Simulation summary

unsupported (010) nanosheet comprising 6 cationic layers of orthorhombic Pca21-HfO2, polar axis along [001], (2×1) surface cell, no adsorbates | HSE06 on r2SCAN+rVV10 geometries (remark: not checked against measurements; the k-mesh can miss a band edge) | ionisation energy I measured to the upper of the slab's two vacuum levels: 8.89 eV | ionization energy (IE) on the side with the lower vacuum energy: 8.86 eV | electron affinity referenced to the higher of the slab's two vacuum levels: 3.46 eV | χ (surface with lower E_vac): 3.43 eV | computed bandgap energy (counting any surface states): 5.43 eV